Computed values

LAK on r²SCAN geometries predicts that β-Ga2O3 (C2/m) with Sn on 8.33% of the Ga sites (3.2×10²¹ cm⁻³) (periodic array of neutral dopants, site beside 6 O, at the undoped r2SCAN lattice, site symmetry m, no spin-orbit coupling) (remark: not checked against measurements) has an Ω_cell × rms electron–dopant matrix element M_kk′ for k and k′ 0.87 Å⁻¹ apart at 1.74 eV from the band edge of 57 eV Å³.